Crystal	Case	Functional	Remark	log10(equilibrium coverage) of the molecularly adsorbed species at 250 °C, as a fraction of sites and with reactions neglected
amorphous SiO$_{2}$ with 4.1×10¹⁴ OH/cm²	3-hexyne adsorbed, in-plane cell area 1.45 nm², pressure of the gas 10 Pa	transition-state theory on ωB97M-V//r²SCAN+rVV10	not checked against measurements; one patch of a glass that a learned potential made; the slab has a lower form	-4.9